DFT results

Task: estimate the r²SCAN+rVV10 result for the reaction Ta-O + HF → Ta-F + H-O of one molecule with one Ta-O bond in a-Ta2O5 (at one 2.01 Å bond picked for a low transition state, with the attacked Ta bonded to 5 O, and the leaving O to 3 Ta at angles of 100° and 141° to the bond, in the product) (remark: a learned potential made the glass; the attacked bond doesn't fully break).
Answer: d(Ta–O) between the attacked and leaving atoms 2.22 Å, d(Ta–F) between the attacked atom and the F from the molecule 1.93 Å, distance between the attacking molecule's fluorine and the transferring hydrogen 1.95 Å and internuclear distance r from the migrating H to the leaving-group O 0.98 Å